First-principles data

[r2SCAN meta-GGA] Sn(AsO4)(OH) [P-1], 119Sn Mössbauer parameters: ⟨δ⟩ relative to CaSnO3 or SnO2 = -0.09 mm/s
[r2SCAN meta-GGA] Ni3Sn2Se2 [R-3m], 119Sn Mössbauer parameters: ⟨δ⟩ relative to CaSnO3 or SnO2 = 2.59 mm/s
[r2SCAN meta-GGA] HfZr2Au4Sn4 [I-42m], 119Sn Mössbauer parameters: ⟨δ⟩ relative to CaSnO3 or SnO2 = 1.69 mm/s
[r2SCAN meta-GGA] skutterudite Sn3Ir2S3, 119Sn Mössbauer parameters: ⟨δ⟩ relative to CaSnO3 or SnO2 = 2.07 mm/s
[r2SCAN meta-GGA] Sr2Ag4Sn3Bi [P-4m2], 119Sn Mössbauer parameters: ⟨δ⟩ relative to CaSnO3 or SnO2 = 2.07 mm/s
[r2SCAN meta-GGA] Ca2Pt4CuSn3 [P-4m2], 119Sn Mössbauer spectrum: ⟨δ⟩ relative to CaSnO3 or SnO2 = 1.63 mm/s
[r2SCAN+rVV10] SnS [Amm2], 119Sn Mössbauer spectrum: ⟨δ⟩ relative to CaSnO3 or SnO2 = 3.14 mm/s
[r2SCAN meta-GGA] LiSmSn2 [Cmcm], 119Sn Mössbauer parameters: ⟨δ⟩ relative to CaSnO3 or SnO2 = 1.97 mm/s
[r2SCAN meta-GGA] Pd5PtSn4 [Immm], 119Sn Mössbauer parameters: ⟨δ⟩ relative to CaSnO3 or SnO2 = 1.72 mm/s
[r2SCAN meta-GGA] Y2Pd4ZnSn3 [P-4m2], 119Sn Mössbauer parameters: ⟨δ⟩ relative to CaSnO3 or SnO2 = 1.63 mm/s
[r2SCAN+rVV10] USn4Se7 [Cm], 119Sn Mössbauer parameters: ⟨δ⟩ relative to CaSnO3 or SnO2 = 3.14 mm/s
[r2SCAN meta-GGA] Sr2Pt3InSn4 [P-4m2], 119Sn Mössbauer spectrum: ⟨δ⟩ relative to CaSnO3 or SnO2 = 1.75 mm/s
[r2SCAN meta-GGA] Ba2RhPtSn4 [Amm2], 119Sn Mössbauer parameters: ⟨δ⟩ relative to CaSnO3 or SnO2 = 1.99 mm/s
[r2SCAN meta-GGA] Ba2Ga5Sn3 [P-4m2], 119Sn Mössbauer parameters: ⟨δ⟩ relative to CaSnO3 or SnO2 = 2.16 mm/s
[r2SCAN+rVV10] MgSn4As5 [P3m1], 119Sn Mössbauer parameters: ⟨δ⟩ relative to CaSnO3 or SnO2 = 2.28 mm/s
[r2SCAN meta-GGA] Sr2Au3Sn4Bi [P-4m2], 119Sn Mössbauer spectrum: ⟨δ⟩ relative to CaSnO3 or SnO2 = 2.15 mm/s
[r2SCAN meta-GGA] Sc2RhSn6 [Cmmm], 119Sn Mössbauer parameters: ⟨δ⟩ relative to CaSnO3 or SnO2 = 2.04 mm/s
[r2SCAN meta-GGA] Mg4InSn5 [P4/mmm], 119Sn Mössbauer parameters: ⟨δ⟩ relative to CaSnO3 or SnO2 = 2.54 mm/s
[r2SCAN meta-GGA] ErMnSn2 [Pbam], 119Sn Mössbauer parameters: ⟨δ⟩ relative to CaSnO3 or SnO2 = 1.96 mm/s
[r2SCAN meta-GGA] AgMn3Sn2S8 [R3m], 119Sn Mössbauer parameters: ⟨δ⟩ relative to CaSnO3 or SnO2 = 1.60 mm/s
[r2SCAN+rVV10] Sn5Te6 [C2/m], 119Sn Mössbauer parameters: ⟨δ⟩ relative to CaSnO3 or SnO2 = 3.09 mm/s
[r2SCAN meta-GGA] Ca2Cu3AgSn4 [P-4m2], 119Sn Mössbauer spectrum: ⟨δ⟩ relative to CaSnO3 or SnO2 = 1.93 mm/s
[r2SCAN meta-GGA] La12ScSn3 [P4/mmm], 119Sn Mössbauer parameters: ⟨δ⟩ relative to CaSnO3 or SnO2 = 1.79 mm/s
[r2SCAN meta-GGA] Ni5Sn7 [I4mm], 119Sn Mössbauer spectrum: ⟨δ⟩ relative to CaSnO3 or SnO2 = 1.98 mm/s